Q: What does PW91 give for the (100) face of Au$_{3}$CuSn$_{4}$ (#12) (5.4 Å film) (remark: doubtful: it includes the strain energy of another functional's geometry)?
A: The surface energy per unit area is 0.93 J m⁻².

Q: What does PET-OMAD-S (machine-learned potential) give for the (001) surface of NbO2 (C2/m) (18.9 Å film)?
A: The surface energy per unit area is 0.89 J m⁻².

Q: What does LDA give for the (11$\bar{2}$0) face of NaFeO$_{2}$ (#166) (5.7 Å film)?
A: The surface energy per unit area is 1.45 J m⁻².

Q: What does rev-vdW-DF2 give for the (010) face of YIn$_{2}$N$_{3}$ (#71) (7.2 Å film)?
A: The surface energy per unit area is 1.06 J m⁻².

Task: estimate the PET-MAD-S 1.6 (machine-learned potential) result for the (110) face of TiTaGe$_{2}$Si$_{2}$ (#22) (4.2 Å film).
Answer: surface energy per unit area 1.33 J m⁻²

Q: What does PET-OMAD-S (machine-learned potential) give for the (001) surface of ZrPtSi (Pnma) (7.6 Å film)?
A: The surface energy per unit area is 2.37 J m⁻².

Task: estimate the PBEsol result for the (11$\bar{2}$0) face of CaPbTe$_{2}$ (#166) (4.5 Å film).
Answer: surface energy per unit area 0.36 J m⁻²

Task: estimate the PBE result for the (10$\bar{1}$0) face of hcp Hf (#194) (13.9 Å film).
Answer: surface energy per unit area 1.87 J m⁻²